DFT results

According to r2SCAN molecular dynamics, one impact of a neutral 25 eV Ar atom on clean Si(100) (p(2×2), buckled dimers) (normal impact on a slab at 0 K, aimed 0.1 Å away from the topmost Si, with a top Si atom 0.10 Å off the incident axis and another Si, 1.4 Å deep, 1.82 Å off it, signed depth from the topmost host atom, negative outward) (remark: one trajectory, not a mean) has a projectile depth in the 1.2 fs snapshot of -3.77 Å, a projectile depth in the 7.1 fs snapshot of -3.12 Å, a projectile depth in the 13.1 fs snapshot of -2.47 Å, a projectile depth in the 19.2 fs snapshot of -1.82 Å, a projectile depth in the 26.4 fs snapshot of -1.21 Å and a projectile depth in the 28 fs snapshot of -1.12 Å.
At the r2SCAN molecular dynamics level, one impact of a neutral 25 eV Ar atom on clean monoclinic HfO2(-111) surface (incident along the normal, aimed at a point 0.1 Å from the middle of the widest gap between the top atoms, on a line that passes 0.30 Å from O 2.0 Å below the top and 1.78 Å from Hf 1.5 Å below the top, slab at 0 K, depths below the host's highest atom, negative above it) (remark: one trajectory, not a mean) shows a projectile depth in the 35.3 fs snapshot of 0.75 Å, a projectile depth in the 55.5 fs snapshot of 0.78 Å, a projectile depth in the 68 fs snapshot of 0.21 Å, a projectile depth in the 80.2 fs snapshot of -0.42 Å, a projectile depth in the 102.2 fs snapshot of -1.68 Å and a projectile depth in the 113 fs snapshot of -2.31 Å.
At the r2SCAN molecular dynamics level, one impact of a neutral 4 eV Xe atom on pristine platinum (111) surface (incidence angle 45° from the surface normal, impact parameters 1.61 and 1.20 Å to two top-layer Pt atoms, slab at 0 K, depth measured from the topmost host atom, positive inward) (remark: one trajectory, not a mean) shows a projectile depth in the 136.8 fs snapshot of -2.13 Å, a projectile depth in the 172.8 fs snapshot of -2.08 Å, a projectile depth in the 244.8 fs snapshot of -2.52 Å, a projectile depth in the 316.8 fs snapshot of -3.23 Å, a projectile depth in the 388.8 fs snapshot of -3.96 Å and a projectile depth in the 460.8 fs snapshot of -4.66 Å.
At the r2SCAN molecular dynamics level, one impact of a neutral 25 eV Ar atom on amorphous SiO2 with 4.1 Si-CH3 per nm² (incident along the normal, aimed at a point 0.1 Å from the highest Si atom, on a line that passes 1.28 Å from H 1.7 Å above the top and 1.40 Å from C 0.8 Å above the top, slab at 0 K, depths below the host's highest atom, negative above it) (remark: one trajectory, not a mean; a learned potential made the glass) shows a projectile depth in the 1.2 fs snapshot of -4.39 Å, a projectile depth in the 7.1 fs snapshot of -3.74 Å, a projectile depth in the 13 fs snapshot of -3.10 Å, a projectile depth in the 19.1 fs snapshot of -2.45 Å, a projectile depth in the 25.5 fs snapshot of -1.81 Å and a projectile depth in the 34.3 fs snapshot of -1.12 Å.
According to r2SCAN molecular dynamics, one impact of a neutral 15 eV He atom on pristine tungsten (100) surface (normal incidence, impact parameters 1.45 and 1.70 Å to two top-layer W atoms, slab at 0 K, depth measured from the topmost host atom, positive inward) (remark: one trajectory, not a mean) has a projectile depth in the 0.5 fs snapshot of -3.17 Å, a projectile depth in the 2.9 fs snapshot of -2.52 Å, a projectile depth in the 5.4 fs snapshot of -1.87 Å, a projectile depth in the 7.9 fs snapshot of -1.22 Å, a projectile depth in the 10.5 fs snapshot of -0.58 Å and a projectile depth in the 13.5 fs snapshot of 0.05 Å.
At the r2SCAN molecular dynamics level, one impact of a neutral 50 eV Ar atom on pristine copper (111) surface (normal impact on a slab at 0 K, aimed 0.1 Å away from the topmost Cu, with a top Cu atom 0.10 Å off the incident axis and another Cu, 2.1 Å deep, 1.36 Å off it, signed depth from the topmost host atom, negative outward) (remark: one trajectory, not a mean) shows a projectile depth in the 0.8 fs snapshot of -3.97 Å, a projectile depth in the 5 fs snapshot of -3.32 Å, a projectile depth in the 9.2 fs snapshot of -2.67 Å, a projectile depth in the 13.4 fs snapshot of -2.02 Å, a projectile depth in the 17.8 fs snapshot of -1.38 Å and a projectile depth in the 20.9 fs snapshot of -1.09 Å.
At the r2SCAN molecular dynamics level, one impact of a neutral 15 eV Ar atom on bare Mo(110) (incident along the normal, aimed at a point 0.1 Å from the highest Mo atom, on a line that passes 0.10 Å from Mo at the top and 1.47 Å from Mo 2.1 Å below the top, slab at 0 K, depths below the host's highest atom, negative above it) (remark: one trajectory, not a mean) shows a projectile depth in the 69.6 fs snapshot of -2.78 Å and a projectile depth in the 83.6 fs snapshot of -3.42 Å.
At the r2SCAN molecular dynamics level, one impact of a neutral 5 eV Ar atom on graphite (0001) substrate (incidence angle 45° from the surface normal, impact parameters 1.42 and 0.43 Å to two top-layer C atoms, slab at 0 K, depth measured from the topmost host atom, positive inward) (remark: one trajectory, not a mean) shows a projectile depth in the 98.8 fs snapshot of -2.54 Å, a projectile depth in the 117 fs snapshot of -2.87 Å, a projectile depth in the 135.2 fs snapshot of -3.22 Å, a projectile depth in the 153.3 fs snapshot of -3.56 Å and a projectile depth in the 171.5 fs snapshot of -3.90 Å.
According to r2SCAN molecular dynamics, one impact of a neutral 25 eV Xe atom on monolayer MoS2 (normal incidence, impact parameters 1.44 and 1.89 Å to two top-layer S atoms, slab at 0 K, depth measured from the topmost host atom, positive inward) (remark: one trajectory, not a mean) has a projectile depth in the 65.5 fs snapshot of -0.56 Å, a projectile depth in the 108 fs snapshot of -0.10 Å, a projectile depth in the 184.4 fs snapshot of -0.98 Å, a projectile depth in the 205.6 fs snapshot of -1.56 Å, a projectile depth in the 226.4 fs snapshot of -2.20 Å and a projectile depth in the 265.9 fs snapshot of -3.48 Å.